Calculated properties

| Compound | Space group | System | Functional | Remark | Specific surface energy [J/m^2] |
|---|---|---|---|---|---|
| chalcopyrite ZnGeSb₂ | - | (116) face | r2SCAN+rVV10 | - | 0.7 |
| HfSr₂S₄ | #55 | (111) face | r2SCAN+rVV10 | - | 0.6 |
| niccolite (NiAs) | - | (10-11) face, no spin | DFT-r2SCAN | - | 0.9 |
| ScZn₂LiS₄ | #31 | (110) face | r2SCAN+rVV10 | - | 0.5 |
| Ni9Ge | P4/m | (001) surface | DFT-r2SCAN | - | 2.3 |
| K3LiGe4 | Pnma | (011) surface | DFT-r2SCAN | - | 0.3 |
| Nb2V9SiB6 | P4/mcc | (001) surface | DFT-r2SCAN | - | 3.0 |
| OsScPb₂O₆ | #46 | (011) face | DFT-r2SCAN | - | 0.7 |
| CuAlW2N4 | Pnnm | (010) surface | DFT-r2SCAN | - | 1.9 |
| B₂S₂O₉ | #5 | (001) face | r2SCAN+rVV10 | - | 0.1 |
| V₇Mg₃Si₅O₂₀ | #12 | (001) face | r2SCAN+U | - | 1.8 |
| PrCd3 | Fm-3m | (311) surface | DFT-r2SCAN | - | 0.9 |
| Cu₃SrBa₂O₇ | #47 | (103) face | DFT-r2SCAN | - | 0.9 |
| FeSi₂ | #225 | (311) face | DFT-r2SCAN | perhaps lowered by a distortion | 1.6 |
| TiRe | Pm-3m | (221) surface | DFT-r2SCAN | - | 3.1 |
| ScMnAl2Si2 | P63/mmc | (10-10) surface | DFT-r2SCAN | - | 1.7 |
| Ru₃VSi₂ | #63 | (100) face | DFT-r2SCAN | - | 2.0 |
| AlMn₆Sb | #123 | (112) face | DFT-r2SCAN | - | 1.2 |
| Zn₃Tb₂Ge₅ | #6 | (101) face | DFT-r2SCAN | - | 0.7 |
| Mn₈Ca₅Sr₃O₂₄ | #26 | (001) face | DFT-r2SCAN | - | 1.4 |
| B₃AsP₂ | #44 | (010) face | r2SCAN+rVV10 | - | 2.0 |
| GaCu₃Mn₂ | #166 | (10-14) face | DFT-r2SCAN | - | 1.8 |
| Pm3Ag2 | P4/mmm | (105) surface | DFT-r2SCAN | - | 0.9 |
| ReLuN₃ | #62 | (121) face | DFT-r2SCAN | - | 1.3 |
| Cs2RbK6P3 | P-3m1 | (01-13) surface | DFT-r2SCAN | - | 0.2 |
| Li3WO4(OH) | P1 | (010) surface | DFT-r2SCAN | - | 0.4 |
| In₄Mg₃Te₉ | #5 | (20-1) face | r2SCAN+rVV10 | may be polar | 0.5 |
| LuScVFe3 | R3m | (01-15) surface | DFT-r2SCAN | - | 2.0 |
| Fe₈NbZr₂Sc | #156 | (11-22) face | r2SCAN+rVV10 | - | 2.6 |
| Mg₂AsBr | #122 | (110) face | DFT-r2SCAN | - | 0.5 |
| Fe₇Si | #200 | (321) face | DFT-r2SCAN | - | 2.2 |
| Ru₂OBr₂Cl₄ | #8 | (100) face | r2SCAN+rVV10 | may be polar | 0.1 |